## HfSiC2, (11-20) surface slab, about 10 Å thick (on the ordered crystal's own axes), with Ti for the outermost Hf
DFT-PBEsol results
CBM depth below vacuum: 3.56 eV

## (110)-oriented orthorhombic GaRhNb2 surface in Pmmm, #47, 6.9 Å film
WC results
remark: doubtful: it includes the strain energy of another functional's geometry
surface energy σ: 1.99 J/m^2